Computed values

crystal  system  theory  remark  thermochemical threshold Eth(0 K) [eV]
the gas-phase dissociative ionization e⁻ + SiCl(OMe)2 → Si(OMe)2 + Cl⁺ + 2 e⁻  -  ωB97M-V//ωB97X-D3(BJ)  not checked against measurements  15.58
the gas-phase ion-pair formation e⁻ + InHCl2 → InHCl⁺ + Cl⁻ + e⁻  -  r2SCAN-D4//ωB97X-D3(BJ)  not checked against measurements  7.79
gas-phase electron-impact dissociative ionization Al(SiCl₃)Cl₂ + e⁻ → SiCl₃⁺ + AlCl₂ + 2e⁻  -  PBE0-D3(BJ)//ωB97X-D3(BJ)  not checked against measurements  10.83
gas-phase dissociative electron attachment e⁻ + AlMe → Al + CH3⁻  -  r2SCAN-D4//ωB97X-D3(BJ)  not checked against measurements  2.93
dissociative ionization of gaseous FeH(CO)₄ to FeH(CO)₃⁺ + CO + 2e⁻ by electron impact  -  PBE0-D3(BJ)//ωB97X-D3(BJ)  not checked against measurements  9.15
gas-phase ion-pair formation e⁻ + TiCp2Cl2 → TiCp2Cl⁺ + Cl⁻ + e⁻  -  PBE0-D3(BJ)//ωB97X-D3(BJ)  not checked against measurements  6.32
gas-phase dissociative attachment (e + Fe(CO)(NO) → NO + Fe(CO)⁻)  -  ωB97M-V//ωB97X-D3(BJ)  not checked against measurements; spin-contaminated  1.32
dissociative electron capture by SiCl₃(SH) in the gas phase giving SiCl₃ + SH⁻  -  PBE0-D3(BJ)//ωB97X-D3(BJ)  not checked against measurements  1.52
gas-phase dissociative ionization e⁻ + TeH(NEtMe) → Te(NEtMe) + H⁺ + 2 e⁻  -  B2GP-PLYP-D3(BJ)//ωB97X-D3(BJ)  not checked against measurements  15.97
dissociative attachment of an electron to an isolated BH₃(thf) molecule to give BH₂(thf) and an atomic hydrogen anion  thf: tetrahydrofuran  PBE0-D3(BJ)//ωB97X-D3(BJ)  not checked against measurements  3.55
gas-phase electron-impact dissociative ionization e + HfF₄(AsH₃) → HfF₃(AsH₃)⁺ + F + 2e  -  r2SCAN-D4//ωB97X-D3(BJ)  not checked against measurements  13.09
gas-phase dissociative electron attachment e⁻ + ZnH(OMe) → ZnH + OCH3⁻  -  B2GP-PLYP-D3(BJ)//ωB97X-D3(BJ)  not checked against measurements  2.23
Cl⁻ production by DEA to gas-phase PCl₅ with PCl₄ as the neutral fragment  -  PBE0-D3(BJ)//ωB97X-D3(BJ)  not checked against measurements  -1.23
the gas-phase dissociative ionization e⁻ + Ru(OAc) → Ru⁺ + OAc + 2 e⁻  -  B2GP-PLYP-D3(BJ)//ωB97X-D3(BJ)  not checked against measurements; an atom's spin-orbit lowering may be too small  10.77
the gas-phase dissociative electron attachment e⁻ + WO2(OMe) → WO2⁻ + OCH3  -  ωB97M-V//ωB97X-D3(BJ)  not checked against measurements  2.67
gas-phase dissociative ionization e⁻ + Ru(MeCp)(NH2) → Ru(NH2)⁺ + MeCp + 2 e⁻  -  PBE0-D3(BJ)//ωB97X-D3(BJ)  not checked against measurements  11.58